Relaxed structures from a DFT study of Al(dmap)I2 adsorbed on Al/Cu-terminated η2-CuAl(001) (axes b < c < a)

They can include metastable forms and reference structures, such as a clean host or a free molecule. Learned potentials proposed many of the starting structures, and made any amorphous part.

A slab (Al73C5Cu66H12I2NO), relaxed in rev-vdW-DF2 with the first 96 atoms held:
160
Lattice="12.7364 0 0 -3.9308 11.6078 0 0 0 27.5" pbc="T T F"
Al 2.988 1.012 6
Al 9.356 1.012 6
Cu 0.957 2.48 6.026
Cu 7.325 2.48 6.026
Al 1.677 4.881 6
Al 8.045 4.881 6
Cu -0.354 6.35 6.026
Cu 6.015 6.35 6.026
Al 0.367 8.75 6
Al 6.735 8.75 6
Cu -1.664 10.219 6.026
Cu 4.704 10.219 6.026
Al 0.236 0.08 6.053
Al 6.604 0.08 6.053
Al -1.074 3.949 6.053
Al 5.294 3.949 6.053
Al -2.385 7.819 6.053
Al 3.984 7.819 6.053
Cu 3.058 3.192 7.314
Cu 9.426 3.192 7.314
Cu 1.748 7.061 7.314
Cu 8.116 7.061 7.314
Cu 0.438 10.931 7.314
Cu 6.806 10.931 7.314
Cu 5.284 1.789 7.399
Cu 11.652 1.789 7.399
Cu 3.973 5.659 7.399
Cu 10.341 5.659 7.399
Cu 2.663 9.528 7.399
Cu 9.031 9.528 7.399
Al 0.909 2.464 8.638
Al 7.277 2.464 8.638
Al -0.401 6.334 8.638
Al 5.967 6.334 8.638
Al -1.711 10.203 8.638
Al 4.657 10.203 8.638
Al 3.487 1.181 8.86
Al 9.855 1.181 8.86
Al 2.177 5.05 8.86
Al 8.545 5.05 8.86
Al 0.866 8.919 8.86
Al 7.235 8.919 8.86
Al 4.754 3.767 9.083
Al 11.123 3.767 9.083
Al 3.444 7.636 9.083
Al 9.812 7.636 9.083
Al 2.134 11.505 9.083
Al 8.502 11.505 9.083
Cu 1.69 0.572 10.321
Cu 8.059 0.572 10.321
Cu 0.38 4.442 10.321
Cu 6.748 4.442 10.321
Cu -0.93 8.311 10.321
Cu 5.438 8.311 10.321
Cu 2.605 3.039 10.406
Cu 8.974 3.039 10.406
Cu 1.295 6.908 10.406
Cu 7.663 6.908 10.406
Cu -0.015 10.777 10.406
Cu 6.353 10.777 10.406
Al 3.986 1.35 11.72
Al 10.354 1.35 11.72
Al 0.37 2.282 11.668
Al 6.738 2.282 11.668
Cu 4.707 3.75 11.694
Cu 11.075 3.75 11.694
Al 2.676 5.219 11.72
Al 9.044 5.219 11.72
Al -0.941 6.151 11.668
Al 5.427 6.151 11.668
Cu 3.397 7.62 11.694
Cu 9.765 7.62 11.694
Al 1.366 9.088 11.72
Al 7.734 9.088 11.72
Al -2.251 10.02 11.668
Al 4.117 10.02 11.668
Cu 2.086 11.489 11.694
Cu 8.455 11.489 11.694
Cu 1.75 0.593 12.982
Cu 8.119 0.593 12.982
Cu 0.44 4.462 12.982
Cu 6.808 4.462 12.982
Cu -0.87 8.331 12.982
Cu 5.498 8.331 12.982
Cu 2.666 3.059 13.067
Cu 9.034 3.059 13.067
Cu 1.355 6.928 13.067
Cu 7.723 6.928 13.067
Cu 0.045 10.798 13.067
Cu 6.413 10.798 13.067
Al 4.659 3.734 14.305
Al 11.028 3.734 14.305
Al 3.349 7.604 14.305
Al 9.717 7.604 14.305
Al 2.039 11.473 14.305
Al 8.407 11.473 14.305
Al 0.848 2.444 14.541
Al -0.475 6.305 14.515
Al -1.769 10.177 14.542
Al 4.571 10.165 14.533
Al 7.24 2.439 14.554
Al 5.911 6.34 14.577
Al 8.505 5.036 14.747
Al 9.803 1.135 14.77
Al 3.425 1.161 14.766
Al 2.128 5.035 14.773
Al 0.815 8.902 14.764
Al 7.167 8.931 14.755
Cu 5.44 1.851 16.05
Cu 10.501 5.707 16.046
Cu 11.801 1.85 16.072
Cu 6.289 4.303 16.102
Cu 4.128 5.747 16.134
Cu 2.833 9.528 16.117
Cu 9.191 9.579 16.07
Cu 1.226 0.415 16.169
Cu 7.583 0.432 16.169
Cu -0.082 4.278 16.171
Cu -1.398 8.144 16.175
Cu 4.959 8.136 16.228
Al 1.375 11.241 17.119
Al 4.023 3.513 17.165
Al 10.347 3.517 17.177
Cu 8.388 4.984 17.234
Al 0.125 6.498 17.204
Al 9.02 7.352 17.15
Cu 7.091 8.871 17.243
Al 5.115 10.377 17.238
Al 7.748 11.262 17.152
Cu 3.336 1.126 17.277
Cu 9.682 1.16 17.285
Al 1.349 2.614 17.313
Cu 2.046 4.993 17.283
Cu 0.733 8.861 17.265
Al -1.275 10.338 17.314
Al 7.629 2.599 17.457
Al 6.312 6.481 17.487
Al 2.839 7.403 17.569
O 6.202 6.085 19.335
Al 7.702 4.973 19.463
N 3.081 7.552 19.744
H 4.228 9.352 19.676
H 0.971 7.827 19.828
H 2.465 9.567 19.756
H 6.149 8.735 19.853
I 6.521 2.62 20.132
H 3.781 5.595 20.065
H 1.51 6.139 20.061
C 3.308 8.969 20.13
C 1.736 7.189 20.292
C 4.025 6.601 20.445
C 5.555 6.727 20.471
C 6.195 8.082 20.737
H 7.254 7.93 20.981
H 3.366 9.064 21.228
H 5.811 6.074 21.328
H 1.731 7.342 21.384
I 9.143 5.612 21.481
H 3.728 6.63 21.51
H 5.716 8.585 21.589

A slab (Al73C5Cu66H12I2NO), relaxed in rev-vdW-DF2 with the first 96 atoms held:
160
Lattice="12.7364 0 0 -3.9308 11.6078 0 0 0 27.5" pbc="T T F"
Al 2.988 1.012 6
Al 9.356 1.012 6
Cu 0.957 2.48 6.026
Cu 7.325 2.48 6.026
Al 1.677 4.881 6
Al 8.045 4.881 6
Cu -0.354 6.35 6.026
Cu 6.015 6.35 6.026
Al 0.367 8.75 6
Al 6.735 8.75 6
Cu -1.664 10.219 6.026
Cu 4.704 10.219 6.026
Al 0.236 0.08 6.053
Al 6.604 0.08 6.053
Al -1.074 3.949 6.053
Al 5.294 3.949 6.053
Al -2.385 7.819 6.053
Al 3.984 7.819 6.053
Cu 3.058 3.192 7.314
Cu 9.426 3.192 7.314
Cu 1.748 7.061 7.314
Cu 8.116 7.061 7.314
Cu 0.438 10.931 7.314
Cu 6.806 10.931 7.314
Cu 5.284 1.789 7.399
Cu 11.652 1.789 7.399
Cu 3.973 5.659 7.399
Cu 10.341 5.659 7.399
Cu 2.663 9.528 7.399
Cu 9.031 9.528 7.399
Al 0.909 2.464 8.638
Al 7.277 2.464 8.638
Al -0.401 6.334 8.638
Al 5.967 6.334 8.638
Al -1.711 10.203 8.638
Al 4.657 10.203 8.638
Al 3.487 1.181 8.86
Al 9.855 1.181 8.86
Al 2.177 5.05 8.86
Al 8.545 5.05 8.86
Al 0.866 8.919 8.86
Al 7.235 8.919 8.86
Al 4.754 3.767 9.083
Al 11.123 3.767 9.083
Al 3.444 7.636 9.083
Al 9.812 7.636 9.083
Al 2.134 11.505 9.083
Al 8.502 11.505 9.083
Cu 1.69 0.572 10.321
Cu 8.059 0.572 10.321
Cu 0.38 4.442 10.321
Cu 6.748 4.442 10.321
Cu -0.93 8.311 10.321
Cu 5.438 8.311 10.321
Cu 2.605 3.039 10.406
Cu 8.974 3.039 10.406
Cu 1.295 6.908 10.406
Cu 7.663 6.908 10.406
Cu -0.015 10.777 10.406
Cu 6.353 10.777 10.406
Al 3.986 1.35 11.72
Al 10.354 1.35 11.72
Al 0.37 2.282 11.668
Al 6.738 2.282 11.668
Cu 4.707 3.75 11.694
Cu 11.075 3.75 11.694
Al 2.676 5.219 11.72
Al 9.044 5.219 11.72
Al -0.941 6.151 11.668
Al 5.427 6.151 11.668
Cu 3.397 7.62 11.694
Cu 9.765 7.62 11.694
Al 1.366 9.088 11.72
Al 7.734 9.088 11.72
Al -2.251 10.02 11.668
Al 4.117 10.02 11.668
Cu 2.086 11.489 11.694
Cu 8.455 11.489 11.694
Cu 1.75 0.593 12.982
Cu 8.119 0.593 12.982
Cu 0.44 4.462 12.982
Cu 6.808 4.462 12.982
Cu -0.87 8.331 12.982
Cu 5.498 8.331 12.982
Cu 2.666 3.059 13.067
Cu 9.034 3.059 13.067
Cu 1.355 6.928 13.067
Cu 7.723 6.928 13.067
Cu 0.045 10.798 13.067
Cu 6.413 10.798 13.067
Al 4.659 3.734 14.305
Al 11.028 3.734 14.305
Al 3.349 7.604 14.305
Al 9.717 7.604 14.305
Al 2.039 11.473 14.305
Al 8.407 11.473 14.305
Al 0.857 2.448 14.538
Al 7.217 2.433 14.522
Al -0.473 6.303 14.519
Al -1.762 10.18 14.543
Al 4.569 10.169 14.519
Al 5.904 6.341 14.57
Al 3.436 1.165 14.747
Al 7.174 8.935 14.746
Al 9.796 1.15 14.777
Al 2.135 5.043 14.777
Al 8.5 5.014 14.777
Al 0.819 8.9 14.756
Cu 5.437 1.871 16.044
Cu 11.815 1.849 16.063
Cu 6.291 4.326 16.086
Cu 10.503 5.705 16.07
Cu 2.836 9.538 16.103
Cu 9.201 9.58 16.063
Cu 1.234 0.422 16.158
Cu 7.592 0.426 16.163
Cu -0.055 4.282 16.164
Cu 4.147 5.728 16.156
Cu -1.393 8.139 16.179
Cu 4.965 8.152 16.199
Al 1.384 11.254 17.106
Cu 3.348 1.124 17.244
Al 10.403 3.522 17.183
Al 0.162 6.5 17.195
Al 9.024 7.36 17.158
Cu 7.104 8.894 17.232
Al 5.138 10.383 17.216
Al 7.778 11.27 17.163
Cu 9.712 1.157 17.296
Al 1.414 2.635 17.286
Al 7.712 2.618 17.299
Cu 2.087 4.998 17.298
Cu 8.387 4.982 17.3
Cu 0.738 8.872 17.251
Al -1.272 10.343 17.306
Al 4.132 3.52 17.39
Al 6.325 6.538 17.465
Al 2.861 7.428 17.561
O 6.144 6.151 19.291
Al 7.352 4.738 19.429
H 4.341 9.412 19.619
N 3.096 7.684 19.721
H 2.589 9.729 19.661
H 1.001 8.051 19.796
H 6.254 8.772 19.887
I 5.311 2.998 20.019
H 3.715 5.715 20.116
H 1.47 6.35 20.084
C 3.391 9.098 20.066
C 1.739 7.396 20.28
C 4.004 6.724 20.449
C 5.536 6.785 20.45
C 6.254 8.092 20.751
H 7.302 7.864 20.993
H 3.44 9.222 21.161
H 5.767 6.096 21.285
H 1.743 7.583 21.368
H 3.728 6.807 21.518
I 8.667 4.925 21.616
H 5.805 8.6 21.617

A slab (Al73C5Cu66H12I2NO), relaxed in rev-vdW-DF2 with the first 96 atoms held:
160
Lattice="12.7364 0 0 -3.9308 11.6078 0 0 0 27.5" pbc="T T F"
Al 2.988 1.012 6
Al 9.356 1.012 6
Cu 0.957 2.48 6.026
Cu 7.325 2.48 6.026
Al 1.677 4.881 6
Al 8.045 4.881 6
Cu -0.354 6.35 6.026
Cu 6.015 6.35 6.026
Al 0.367 8.75 6
Al 6.735 8.75 6
Cu -1.664 10.219 6.026
Cu 4.704 10.219 6.026
Al 0.236 0.08 6.053
Al 6.604 0.08 6.053
Al -1.074 3.949 6.053
Al 5.294 3.949 6.053
Al -2.385 7.819 6.053
Al 3.984 7.819 6.053
Cu 3.058 3.192 7.314
Cu 9.426 3.192 7.314
Cu 1.748 7.061 7.314
Cu 8.116 7.061 7.314
Cu 0.438 10.931 7.314
Cu 6.806 10.931 7.314
Cu 5.284 1.789 7.399
Cu 11.652 1.789 7.399
Cu 3.973 5.659 7.399
Cu 10.341 5.659 7.399
Cu 2.663 9.528 7.399
Cu 9.031 9.528 7.399
Al 0.909 2.464 8.638
Al 7.277 2.464 8.638
Al -0.401 6.334 8.638
Al 5.967 6.334 8.638
Al -1.711 10.203 8.638
Al 4.657 10.203 8.638
Al 3.487 1.181 8.86
Al 9.855 1.181 8.86
Al 2.177 5.05 8.86
Al 8.545 5.05 8.86
Al 0.866 8.919 8.86
Al 7.235 8.919 8.86
Al 4.754 3.767 9.083
Al 11.123 3.767 9.083
Al 3.444 7.636 9.083
Al 9.812 7.636 9.083
Al 2.134 11.505 9.083
Al 8.502 11.505 9.083
Cu 1.69 0.572 10.321
Cu 8.059 0.572 10.321
Cu 0.38 4.442 10.321
Cu 6.748 4.442 10.321
Cu -0.93 8.311 10.321
Cu 5.438 8.311 10.321
Cu 2.605 3.039 10.406
Cu 8.974 3.039 10.406
Cu 1.295 6.908 10.406
Cu 7.663 6.908 10.406
Cu -0.015 10.777 10.406
Cu 6.353 10.777 10.406
Al 3.986 1.35 11.72
Al 10.354 1.35 11.72
Al 0.37 2.282 11.668
Al 6.738 2.282 11.668
Cu 4.707 3.75 11.694
Cu 11.075 3.75 11.694
Al 2.676 5.219 11.72
Al 9.044 5.219 11.72
Al -0.941 6.151 11.668
Al 5.427 6.151 11.668
Cu 3.397 7.62 11.694
Cu 9.765 7.62 11.694
Al 1.366 9.088 11.72
Al 7.734 9.088 11.72
Al -2.251 10.02 11.668
Al 4.117 10.02 11.668
Cu 2.086 11.489 11.694
Cu 8.455 11.489 11.694
Cu 1.75 0.593 12.982
Cu 8.119 0.593 12.982
Cu 0.44 4.462 12.982
Cu 6.808 4.462 12.982
Cu -0.87 8.331 12.982
Cu 5.498 8.331 12.982
Cu 2.666 3.059 13.067
Cu 9.034 3.059 13.067
Cu 1.355 6.928 13.067
Cu 7.723 6.928 13.067
Cu 0.045 10.798 13.067
Cu 6.413 10.798 13.067
Al 4.659 3.734 14.305
Al 11.028 3.734 14.305
Al 3.349 7.604 14.305
Al 9.717 7.604 14.305
Al 2.039 11.473 14.305
Al 8.407 11.473 14.305
Al 5.906 6.314 14.542
Al 4.591 10.182 14.549
Al 0.902 2.439 14.62
Al 7.212 2.435 14.558
Al -0.442 6.303 14.558
Al -1.77 10.223 14.58
Al 2.147 5.039 14.697
Al 3.424 1.151 14.772
Al 9.786 1.156 14.783
Al 8.479 5.03 14.769
Al 0.805 8.9 14.777
Al 7.17 8.899 14.773
Cu 5.416 1.822 16.09
Cu 11.802 1.833 16.093
Cu 4.133 5.709 16.056
Cu 10.488 5.724 16.071
Cu -1.391 8.142 16.123
Cu 2.799 9.575 16.058
Cu 9.185 9.577 16.076
Cu 7.556 0.398 16.196
Cu -0.103 4.259 16.159
Cu 6.257 4.27 16.174
Cu 4.951 8.148 16.174
Cu 1.174 0.434 16.299
Al 10.29 3.487 17.037
Al 3.905 3.474 17.099
Al 2.643 7.363 17.148
Al 7.697 11.224 17.136
Cu 2.016 5.003 17.151
Al 9.052 7.382 17.175
Al 1.297 11.206 17.165
Cu 3.273 1.107 17.285
Cu 9.662 1.113 17.295
Al 7.659 2.598 17.348
Cu 8.358 5 17.278
Al 6.369 6.471 17.322
Cu 0.687 8.824 17.295
Cu 7.059 8.851 17.283
Al 5.045 10.327 17.341
Al -0.056 6.355 17.442
Al -1.378 10.285 17.496
Al 1.196 2.687 17.607
O -0.233 6.382 19.312
H 10.601 4.398 19.484
Al 0.277 8.18 19.523
H 11.459 2.421 19.633
N 0.803 2.908 19.747
H -0.183 1.05 19.893
H 2.121 1.244 19.948
H 1.69 4.814 19.961
H 2.902 2.84 20.13
C -0.373 2.099 20.159
I -2.051 9.426 20.229
C -0.361 5.351 20.341
C 2.002 2.255 20.362
C 0.793 4.307 20.355
C 10.933 4.888 20.412
H 10.284 5.763 20.561
H -0.523 2.166 21.251
H 10.78 4.193 21.25
H -0.147 5.902 21.273
H 0.972 4.128 21.431
H 1.874 2.193 21.456
I 1.864 8.194 21.529

A slab (Al73C5Cu66H12I2NO), relaxed in rev-vdW-DF2 with the first 96 atoms held:
160
Lattice="12.7364 0 0 -3.9308 11.6078 0 0 0 27.5" pbc="T T F"
Al 2.988 1.012 6
Al 9.356 1.012 6
Cu 0.957 2.48 6.026
Cu 7.325 2.48 6.026
Al 1.677 4.881 6
Al 8.045 4.881 6
Cu -0.354 6.35 6.026
Cu 6.015 6.35 6.026
Al 0.367 8.75 6
Al 6.735 8.75 6
Cu -1.664 10.219 6.026
Cu 4.704 10.219 6.026
Al 0.236 0.08 6.053
Al 6.604 0.08 6.053
Al -1.074 3.949 6.053
Al 5.294 3.949 6.053
Al -2.385 7.819 6.053
Al 3.984 7.819 6.053
Cu 3.058 3.192 7.314
Cu 9.426 3.192 7.314
Cu 1.748 7.061 7.314
Cu 8.116 7.061 7.314
Cu 0.438 10.931 7.314
Cu 6.806 10.931 7.314
Cu 5.284 1.789 7.399
Cu 11.652 1.789 7.399
Cu 3.973 5.659 7.399
Cu 10.341 5.659 7.399
Cu 2.663 9.528 7.399
Cu 9.031 9.528 7.399
Al 0.909 2.464 8.638
Al 7.277 2.464 8.638
Al -0.401 6.334 8.638
Al 5.967 6.334 8.638
Al -1.711 10.203 8.638
Al 4.657 10.203 8.638
Al 3.487 1.181 8.86
Al 9.855 1.181 8.86
Al 2.177 5.05 8.86
Al 8.545 5.05 8.86
Al 0.866 8.919 8.86
Al 7.235 8.919 8.86
Al 4.754 3.767 9.083
Al 11.123 3.767 9.083
Al 3.444 7.636 9.083
Al 9.812 7.636 9.083
Al 2.134 11.505 9.083
Al 8.502 11.505 9.083
Cu 1.69 0.572 10.321
Cu 8.059 0.572 10.321
Cu 0.38 4.442 10.321
Cu 6.748 4.442 10.321
Cu -0.93 8.311 10.321
Cu 5.438 8.311 10.321
Cu 2.605 3.039 10.406
Cu 8.974 3.039 10.406
Cu 1.295 6.908 10.406
Cu 7.663 6.908 10.406
Cu -0.015 10.777 10.406
Cu 6.353 10.777 10.406
Al 3.986 1.35 11.72
Al 10.354 1.35 11.72
Al 0.37 2.282 11.668
Al 6.738 2.282 11.668
Cu 4.707 3.75 11.694
Cu 11.075 3.75 11.694
Al 2.676 5.219 11.72
Al 9.044 5.219 11.72
Al -0.941 6.151 11.668
Al 5.427 6.151 11.668
Cu 3.397 7.62 11.694
Cu 9.765 7.62 11.694
Al 1.366 9.088 11.72
Al 7.734 9.088 11.72
Al -2.251 10.02 11.668
Al 4.117 10.02 11.668
Cu 2.086 11.489 11.694
Cu 8.455 11.489 11.694
Cu 1.75 0.593 12.982
Cu 8.119 0.593 12.982
Cu 0.44 4.462 12.982
Cu 6.808 4.462 12.982
Cu -0.87 8.331 12.982
Cu 5.498 8.331 12.982
Cu 2.666 3.059 13.067
Cu 9.034 3.059 13.067
Cu 1.355 6.928 13.067
Cu 7.723 6.928 13.067
Cu 0.045 10.798 13.067
Cu 6.413 10.798 13.067
Al 4.659 3.734 14.305
Al 11.028 3.734 14.305
Al 3.349 7.604 14.305
Al 9.717 7.604 14.305
Al 2.039 11.473 14.305
Al 8.407 11.473 14.305
Al 0.829 2.424 14.533
Al 7.229 2.448 14.546
Al -0.452 6.318 14.539
Al 5.916 6.304 14.531
Al -1.777 10.189 14.555
Al 4.596 10.183 14.57
Al 9.817 1.186 14.719
Al 7.219 8.894 14.71
Al 3.411 1.168 14.756
Al 2.115 5.01 14.76
Al 8.485 5.032 14.78
Al 0.829 8.908 14.821
Cu 5.425 1.849 16.032
Cu 4.134 5.688 16.04
Cu 7.593 0.408 16.141
Cu 11.814 1.796 16.102
Cu -0.095 4.285 16.148
Cu 10.504 5.719 16.067
Cu 4.979 8.155 16.122
Cu 9.19 9.617 16.118
Cu 1.172 0.393 16.237
Cu 6.291 4.274 16.172
Cu -1.365 8.169 16.17
Cu 2.858 9.622 16.265
Al 10.356 3.503 17.115
Al 2.69 7.302 17.134
Al 9.073 7.375 17.138
Cu 9.687 1.149 17.183
Cu 3.299 1.16 17.247
Al 4.012 3.514 17.165
Cu 7.113 8.833 17.168
Al 1.334 2.624 17.264
Al 7.687 2.585 17.335
Cu 2.013 4.975 17.272
Cu 8.391 4.992 17.302
Al 0.038 6.485 17.316
Al 6.387 6.476 17.29
Al -1.23 10.371 17.298
Al 1.386 11.388 17.344
Cu 0.747 8.9 17.377
Al 5.181 10.356 17.367
Al 7.748 11.25 17.5
Al 2.807 9.537 18.965
O 4.61 9.984 19.109
H 0.515 1.214 19.64
H 11.592 1.886 19.639
N 7.776 11.37 19.667
H 6.694 8.375 19.778
H 8.477 9.362 19.844
H 9.763 0.551 19.882
H -3.005 10.619 19.908
C 12.239 1.101 20.052
I 5.882 0.214 20.154
C 8.712 10.359 20.228
C 5.454 10.083 20.302
C 6.396 11.309 20.304
C 6.075 8.731 20.615
I 2.408 7.669 20.718
H 5.281 7.993 20.783
H 4.747 10.338 21.113
H 12.283 1.193 21.151
H 8.67 10.363 21.331
H 6.568 11.525 21.376
H 6.691 8.79 21.524

A slab (Al73C5Cu66H12I2NO), relaxed in rev-vdW-DF2 with the first 96 atoms held:
160
Lattice="12.7364 0 0 -3.9308 11.6078 0 0 0 27.5" pbc="T T F"
Al 2.988 1.012 6
Al 9.356 1.012 6
Cu 0.957 2.48 6.026
Cu 7.325 2.48 6.026
Al 1.677 4.881 6
Al 8.045 4.881 6
Cu -0.354 6.35 6.026
Cu 6.015 6.35 6.026
Al 0.367 8.75 6
Al 6.735 8.75 6
Cu -1.664 10.219 6.026
Cu 4.704 10.219 6.026
Al 0.236 0.08 6.053
Al 6.604 0.08 6.053
Al -1.074 3.949 6.053
Al 5.294 3.949 6.053
Al -2.385 7.819 6.053
Al 3.984 7.819 6.053
Cu 3.058 3.192 7.314
Cu 9.426 3.192 7.314
Cu 1.748 7.061 7.314
Cu 8.116 7.061 7.314
Cu 0.438 10.931 7.314
Cu 6.806 10.931 7.314
Cu 5.284 1.789 7.399
Cu 11.652 1.789 7.399
Cu 3.973 5.659 7.399
Cu 10.341 5.659 7.399
Cu 2.663 9.528 7.399
Cu 9.031 9.528 7.399
Al 0.909 2.464 8.638
Al 7.277 2.464 8.638
Al -0.401 6.334 8.638
Al 5.967 6.334 8.638
Al -1.711 10.203 8.638
Al 4.657 10.203 8.638
Al 3.487 1.181 8.86
Al 9.855 1.181 8.86
Al 2.177 5.05 8.86
Al 8.545 5.05 8.86
Al 0.866 8.919 8.86
Al 7.235 8.919 8.86
Al 4.754 3.767 9.083
Al 11.123 3.767 9.083
Al 3.444 7.636 9.083
Al 9.812 7.636 9.083
Al 2.134 11.505 9.083
Al 8.502 11.505 9.083
Cu 1.69 0.572 10.321
Cu 8.059 0.572 10.321
Cu 0.38 4.442 10.321
Cu 6.748 4.442 10.321
Cu -0.93 8.311 10.321
Cu 5.438 8.311 10.321
Cu 2.605 3.039 10.406
Cu 8.974 3.039 10.406
Cu 1.295 6.908 10.406
Cu 7.663 6.908 10.406
Cu -0.015 10.777 10.406
Cu 6.353 10.777 10.406
Al 3.986 1.35 11.72
Al 10.354 1.35 11.72
Al 0.37 2.282 11.668
Al 6.738 2.282 11.668
Cu 4.707 3.75 11.694
Cu 11.075 3.75 11.694
Al 2.676 5.219 11.72
Al 9.044 5.219 11.72
Al -0.941 6.151 11.668
Al 5.427 6.151 11.668
Cu 3.397 7.62 11.694
Cu 9.765 7.62 11.694
Al 1.366 9.088 11.72
Al 7.734 9.088 11.72
Al -2.251 10.02 11.668
Al 4.117 10.02 11.668
Cu 2.086 11.489 11.694
Cu 8.455 11.489 11.694
Cu 1.75 0.593 12.982
Cu 8.119 0.593 12.982
Cu 0.44 4.462 12.982
Cu 6.808 4.462 12.982
Cu -0.87 8.331 12.982
Cu 5.498 8.331 12.982
Cu 2.666 3.059 13.067
Cu 9.034 3.059 13.067
Cu 1.355 6.928 13.067
Cu 7.723 6.928 13.067
Cu 0.045 10.798 13.067
Cu 6.413 10.798 13.067
Al 4.659 3.734 14.305
Al 11.028 3.734 14.305
Al 3.349 7.604 14.305
Al 9.717 7.604 14.305
Al 2.039 11.473 14.305
Al 8.407 11.473 14.305
Al 0.846 2.449 14.546
Al -1.768 10.177 14.544
Al 4.572 10.193 14.517
Al 7.227 2.454 14.558
Al -0.456 6.313 14.551
Al 5.937 6.298 14.566
Al 8.503 5.015 14.744
Al 3.428 1.163 14.768
Al 9.797 1.152 14.768
Al 2.119 5.029 14.775
Al 0.808 8.899 14.783
Al 7.185 8.925 14.756
Cu 1.238 0.416 16.116
Cu 5.439 1.832 16.068
Cu 11.812 1.807 16.076
Cu 4.136 5.715 16.09
Cu 10.489 5.728 16.074
Cu 4.994 8.136 16.11
Cu 2.83 9.581 16.095
Cu 9.184 9.602 16.068
Cu 7.592 0.414 16.174
Cu -0.094 4.276 16.165
Cu 6.261 4.293 16.21
Cu -1.406 8.156 16.163
Al 3.954 3.482 17.103
Al 10.368 3.51 17.131
Al 2.662 7.368 17.123
Cu 8.381 5.017 17.229
Cu 7.1 8.895 17.237
Al 5.17 10.365 17.237
Al 1.356 11.239 17.154
Cu 3.319 1.113 17.285
Cu 9.716 1.126 17.274
Al 7.714 2.621 17.319
Cu 1.999 4.983 17.283
Al -0.006 6.469 17.338
Al 9.094 7.407 17.306
Cu 0.697 8.863 17.298
Al -1.336 10.335 17.349
Al 1.291 2.576 17.352
Al 6.331 6.451 17.487
Al 7.883 11.288 17.473
O 6.124 6.799 19.343
Al 7.181 8.352 19.503
H 4.114 4.984 19.625
I 8.532 11.581 20.058
H 4.402 8.539 20.213
I 9.596 7.42 20.262
H 3.612 6.483 20.429
C 4.304 5.63 20.495
C 5.758 6.068 20.529
H 6.402 5.171 20.587
H 5.011 10.097 20.837
C 4.878 9.031 21.07
N 6.217 8.429 21.332
H 4.065 5.055 21.402
C 6.11 6.987 21.726
H 4.237 8.926 21.96
H 7.093 6.709 22.128
H 6.934 10.234 22.167
C 6.87 9.174 22.438
H 5.362 6.891 22.531
H 7.885 8.786 22.587
H 6.283 9.055 23.363
